Calculated properties

With PBEsol, we obtain for VIn3Ga [R-3m] a cell volume per atom of 23.0 Å³/atom.